Simulation summary

## ordered In₀.₈Ga₀.₂As₀.₂Sb₀.₈ (R3m, no. 160), (112̄0) slab, 9.0 Å thin film
PBEsol results
calculated band gap: 0.70 eV

## ordered Ga₀.₇₅Al₀.₂₅As (Pmm2, no. 25), neutral As_Al center, 32-site supercell, all Δμ = 0 relative to the elemental phases
AM05 results
remark: doubtful: it includes the strain energy of another functional's geometry
formation energy E_f: 2.29 eV

## Ba2LuBiO6 (C2/m), Ge substituting for Bi, 1 in 4
PBEsol results
energy of substitution: -0.61 eV

## In8As3Sb5 (R3m), neutral In vacancy (site 2 of 8), 48-atom cell
HSE06 results
remark: doubtful
net spin magnetisation per cell: 1.001 μ_B